Calculated properties

Task: estimate the LDA result for ordered FeSe$_{0.25}$Te$_{0.75}$ in No. 99.
Answer: net magnetic moment 1.1 μB/atom

Task: estimate the PBEsol result for Mn3Cu3ZnAl5 in P4mm (+1.6% uniaxial strain along [100]).
Answer: net magnetic moment 0.5 μB/atom

Task: estimate the LDA result for a nanosheet of VHfSe$_4$.
Answer: net magnetic moment 0.2 μB/atom

Task: estimate the PBE result for iron diboride in No. 191 (uniaxial [0001] strain of +2.4%).
Answer: net magnetic moment 0.2 μB/atom

Task: estimate the PBE result for FeMn$_2$CSn in No. 123 (remark: doubtful).
Answer: net magnetic moment 0.7 μB/atom

Q: What does PBE+U give for FeMnAs$_2$O$_7$ in No. 5?
A: The net magnetic moment is 0.0 μB/atom.

Task: estimate the optB88-vdW result for NiPd$_2$Rh in No. 25 (keeping the CoPd$_2$Ni lattice).
Answer: net magnetic moment 0.3 μB/atom

Q: What does r²SCAN give for Ni$_2$Ru$_3$CoSi$_3$ in No. 119?
A: The net magnetic moment is 0.5 μB/atom.

Task: estimate the PBEsol result for MnRbTe$_2$ in No. 119 (+3% (100) biaxial strain, out-of-plane dimension fixed).
Answer: net magnetic moment 1.0 μB/atom

Q: What does r²SCAN give for Cr$_3$Li$_3$SiO$_8$ in No. 3?
A: The net magnetic moment is 0.2 μB/atom.

Q: What does revPBE give for NiMn$_2$S$_2$Se in No. 156 (remark: doubtful)?
A: The net magnetic moment is 1.3 μB/atom.

Q: What does revTPSS give for tetramanganese nitride in No. 221 (remark: doubtful)?
A: The net magnetic moment is 0.3 μB/atom.
Measurements on it find a saturation moment per atom of 0.2 μB.